Calculated properties

F out-diffusion at the Cu(100) surface (the most weakly bound atom of an adsorbed layer of 5.1 F atoms/nm² (3 per cell), with the others left on the surface, from its most stable site 2.15 to 4.3 Å deep to that on the surface) was studied in BEEF-vdW on rescaled rev-vdW-DF2 geometries (remark: not checked against measurements; metastable, as a structure with another adatom moved lies lower; a lower route may have been missed; a lower minimum on the inner side makes the barrier from there higher; the saddle leads to a state with another adatom moved), where its energy barrier for the entire pathway, neglecting zero-point vibrational energy equals 0.20 eV.
Within r²SCAN+rVV10, a surface O atom (bonded to H and Hf, and to Hf of the adsorbate; donating an H bond to O; 0.9 Å below the adsorbate-free surface's top heavy atom) beside the adsorbed product of the step O-H* + O-Hf(NEtMe)3* → (O)2Hf(NEtMe)2* + HNEtMe (earlier: Hf(NEtMe)4 binds at O-H and loses NEtMe as HNEtMe) on a-HfO2 (6.7 OH/nm²) (coverage 0.84 per nm²) (remark: one small patch, and a learned potential made the glass; the product may have lower forms) is found to have an O–H bond length of 0.98 Å, an O–Hf bond length of 2.18 Å, a distance from surface O to the bonded Hf atom of the adsorbate of 2.09 Å and a H···O distance as donor D in D–H···O of 1.85 Å.
the first transition state in the aqueous cleavage of the Si-Si bond of Si(SiH3)F2-SiH3 (a cluster model of silicon) by OH⁻ (6 further explicit waters, etchant at 1 mol/L, associative path; at this point: Si-O forms and H transfer) was studied in B3LYP-D4/C-PCM, where its d(Si–Si) for the bond to the leaving group equals 2.342 Å, its abs(ν_imag) equals 418 cm^-1, its interatomic distance r(Si-O) for the developing bond equals 2.487 Å and its angle of the bond being formed to the leaving-group bond equals 79 °.
gaseous SbCl2(OiPr) (name: dichloro(isopropoxo)antimony) was studied in ωB97X-D3(BJ), where its distance between the central Sb atom and a coordinating Cl atom equals 2.339 Å, its interatomic distance d(Sb-O) equals 1.912 Å, its Cl–Sb–Cl angle equals 95 ° and its angle Cl-Sb-O equals 98 °.
gaseous AlH2(OSiMe3) (name: dihydrido(trimethylsiloxo)aluminium) was studied in binary-encounter-Bethe (BEB) theory on Hartree-Fock orbitals with an ωB97M-V threshold (remark: this method missed its lab check), where its peak electron-impact TICS equals 16.5 Å².
Mn replacing Si in sinoite (Si2N2O) (charge -2, spin 5/2, about C1 symmetry, nucleus: Si with 3 N at 1.64 to 1.75 Å and 1 O at 1.65 Å, 3.01 Å from the atom with the most spin, mean of 2 alike) was studied in DD-PBE0 on HSE06 geometries, where its net spin within the atom's Voronoi cell equals 0.012 electrons.
Within r²SCAN, an ordered alloy with Si substituting for 1 of 16 W atoms in W (Im-3m, cubic) (neutral W15Si cell of symmetry Pm-3m, in tension along [100], other stresses relaxed) is found to have a true tensile stress σ at ε = 14% of 26.6 GPa, a true tensile stress σ at ε = 15% of 26.6 GPa, a true tensile stress σ at ε = 16.2% of 26.0 GPa and a true tensile stress σ at ε = 17.5% of 25.1 GPa.
The reaction Si-Si + H2 → Si-H + H-Si of one molecule with one Si-Si bond in amorphous hydrogenated silicon-rich nitride (SiN:H) with 13 atomic percent hydrogen (simulation cell Si52N56H16) (at one 2.37 Å bond picked as typical, with the attacked Si bonded to 1 H, 2 N and 1 Si, and the leaving Si to 2 N and 2 Si at angles of 105°, 115° and 124° to the bond) was studied in r²SCAN+rVV10 (remark: the glass is a bond-switching model), where its ZPE correction to the energy of the unreacted molecule next to the bond (relative to the free gas and bare glass) equals 0.20 eV and its reaction-energy zero-point correction ΔZPE (free gas and pristine glass as reference) equals 0.24 eV.